Calculated properties

optB88-vdW//rev-vdW-DF2 predicts that an adlayer of EtCp on Ir(100) (1.86 nm² cell) (remark: not checked against measurements; a forced packing, past saturation) has an adlayer formation energy per adsorbate at 3.2/nm², with gaseous CH4 and H2 as reference states of 4.89 eV and an adlayer formation energy per adsorbate at 3.8/nm², with gaseous CH4 and H2 as reference states of 5.40 eV.
ωB97M-V//ωB97X-D3(BJ) gives the ligand redistribution NbF5(g) + GeH4(g) → NbHF4(g) + GeH3F(g) a κ_Eckart (highest TS, 100 °C) of 1, a κ_Eckart (highest TS, 200 °C) of 1, a κ_Eckart (highest TS, 300 °C) of 1 and a κ_Eckart (highest TS, 400 °C) of 1.
rev-vdW-DF2 predicts that the reaction Ta(NH2)Cp(CO)3* → Ta(NH2)Cp(CO)2* + CO* on N-terminated ε-TaN(10-11) (remark: this method missed its lab check; no saddle was found on the path) has an energy of the highest point on the proposed path relative to the adsorbed reactant of 0.20 eV.
rev-vdW-DF2 gives carbon (P6_3/mmc) (graphite-type structure, (10-10)[-12-10] shear, all other stress components relaxed) (remark: past the first instability in r2SCAN+rVV10) a true (Cauchy) shear stress when sheared by 38.5% of 104.0 GPa.